DFT results

When CoPtNi2 (#47) is calculated with r2SCAN+rVV10, the density of states N(E) averaged over approximately E_F ± 0.2 eV is 0.951 states/eV per atom, the average Fermi velocity is 3.188 10⁵ m/s, the spin polarization near E_F is -66.75 % and the largest atomic spin magnetic moment is 2.020 μB.